Crystal  Space group  Method  Result
Ba6 Bi2 N1 Sb1  P21/c  r²SCAN+rVV10  n(Ba 5p) per atom summed over filled states 6.0; centroid of the occupied Ba 5p PDOS (E_VBM = 0) -13.46 eV; n(Bi 6s) per atom summed over filled states 1.8; centroid of the occupied Bi 6s PDOS (E_VBM = 0) -9.54 eV; n(Bi 6p) per atom summed over filled states 4.8; centroid of the occupied Bi 6p PDOS (E_VBM = 0) -1.04 eV
Au1 Ti1 Zr2  P42/mmc  r²SCAN  n(Zr 4d) per atom summed over filled states 3.2; normalized first moment of the occupied Zr 4d projected density of states about E_F -1.49 eV; n(Ti 3d) per atom summed over filled states 2.8; normalized first moment of the occupied Ti 3d projected density of states about E_F -1.06 eV; n(Au 5d) per atom summed over filled states 9.4; normalized first moment of the occupied Au 5d projected density of states about E_F -5.21 eV
Bi1 F9 K3 Na2  P-3m1  r²SCAN  n(F 2p) per atom summed over filled states 5.7; centroid of the occupied F 2p PDOS (E_VBM = 0) -2.52 eV
ZrCuAl  Imma  r²SCAN  n(Zr 4d) per atom summed over filled states 3.2; normalized first moment of the occupied Zr 4d projected density of states about E_F -1.75 eV; n(Cu 3d) per atom summed over filled states 9.7; normalized first moment of the occupied Cu 3d projected density of states about E_F -3.40 eV; n(Al 3p) per atom summed over filled states 2.5; normalized first moment of the occupied Al 3p projected density of states about E_F -3.12 eV
Au1 In1  Cmcm  r²SCAN  n(Au 5d) per atom summed over filled states 9.6; normalized first moment of the occupied Au 5d projected density of states about E_F -4.90 eV; n(In 5s) per atom summed over filled states 1.4; normalized first moment of the occupied In 5s projected density of states about E_F -5.15 eV; n(In 5p) per atom summed over filled states 2.0; normalized first moment of the occupied In 5p projected density of states about E_F -3.87 eV
In2 K1 Te4 Tl1  I422  r²SCAN+rVV10  n(K 3p) per atom summed over filled states 6.0; centroid of the occupied K 3p PDOS (E_VBM = 0) -13.63 eV; n(Tl 6s) per atom summed over filled states 1.9; centroid of the occupied Tl 6s PDOS (E_VBM = 0) -4.58 eV; n(Tl 6p) per atom summed over filled states 1.1; n(In 5s) per atom summed over filled states 1.1
Ba1 Bi1 Na1  P-62m  r²SCAN+rVV10  n(Ba 5p) per atom summed over filled states 6.0; centroid of the occupied Ba 5p PDOS (E_VBM = 0) -13.68 eV; n(Bi 6s) per atom summed over filled states 1.8; centroid of the occupied Bi 6s PDOS (E_VBM = 0) -9.61 eV; n(Bi 6p) per atom summed over filled states 4.9; centroid of the occupied Bi 6p PDOS (E_VBM = 0) -1.07 eV
BaSc(BO3)2  C2/c  r²SCAN  n(O 2p) per atom summed over filled states 4.9; centroid of the occupied O 2p PDOS (E_VBM = 0) -2.49 eV
Mo2Si4O7(PO4)4  P-1  r²SCAN+U  n(O 2p) per atom summed over filled states 5.0; centroid of the occupied O 2p PDOS (E_VBM = 0) -4.21 eV
Y6GeSb2Se3  C2/m  r²SCAN+rVV10  n(Y 4d) per atom summed over filled states 2.0; n(Ge 4s) per atom summed over filled states 1.3; normalized first moment of the occupied Ge 4s projected density of states about E_F -8.41 eV; n(Ge 4p) per atom summed over filled states 3.3; normalized first moment of the occupied Ge 4p projected density of states about E_F -1.97 eV; n(Sb 5s) per atom summed over filled states 1.5
H1 O8 Rb3 Se2  C2/c  r²SCAN  n(O 2p) per atom summed over filled states 4.9; centroid of the occupied O 2p PDOS (E_VBM = 0) -1.77 eV
Ba1 Br1 O2 Tl1  Cmcm  r²SCAN  n(Br 4p) per atom summed over filled states 5.4; centroid of the occupied Br 4p PDOS (E_VBM = 0) -2.42 eV; n(O 2p) per atom summed over filled states 5.1; centroid of the occupied O 2p PDOS (E_VBM = 0) -1.17 eV